Computed values

Pd3CoMn2Ti3Zr3 [Cmm2] | hybrid DFT (HSE06) | calculated bandgap: 0.00 eV
Be2AsP7 [P1] | PET-OMAD-S (machine-learned potential) | bulk elastic modulus: 54 GPa